InGaZnO4 (amorphous, low density, 4.75 g/cm³), Ga atom (neighbours O at 1.73, 1.79 and 1.81 Å; nearest metal Ga at 2.96 Å; 2.45 Å from the defect) at an O vacancy (charge +2; the missing O was bonded to 1 In and 1 Ga; nearest metals In at 2.4 Å, Ga at 2.5 Å, In at 3.0 Å, Ga at 3.3 Å and Zn at 3.3 Å)
functional: r2SCAN meta-GGA
remark: not checked against measurements; a learned potential made the glass; includes a lasting rearrangement of the glass; without the cell's charged background, about 0.2 eV higher per unit of positive charge; with the core hole its sign may differ
Ga 1s BE shift (initial state only) vs. mean Ga BE of the defect-free film: 1.00 eV
initial-state ΔBE(Ga 1s) vs. the same atom without the defect: 1.20 eV